CsNa<sub>2</sub>P [R3m, no. 160] was studied in DFT-HSE06, where its atomic volume equals 35 Å³/atom.
Within DFT-r2SCAN, NiPtAgCuRu<sub>4</sub> [Pmm2, no. 25] is found to have an atomic volume of 14 Å³/atom.